* AlH₆IO₄ in C2/c, #15, Ge replacing Al, 1 of 4 replaced: PBEsol+D3(BJ) total spin magnetic moment of the cell 1 Bohr magnetons, max. atomic spin moment ms 0.377 Bohr magnetons
* AgAl₂Cu₄, thin film exposing the (100) face, approximately 8 Å thick, indexed in the ordered unit cell, with Ir on the outermost Ag sites: DFT-PBEsol work function Φ 4.44 eV